Benchmark for Sr2MnReO6 (P21/c)

### Net moment
| source | value | notes |
|---|---|---|
| r2SCAN+rVV10 | 0.35 μB/atom | calculated |
| r2SCAN+U | 0.4 μB/atom | calculated |
| r2SCAN | 0.366 μB/atom | calculated |
| experiment | 0.28 μB | saturation moment per atom, double perovskite, 4.2 K, at 5 T |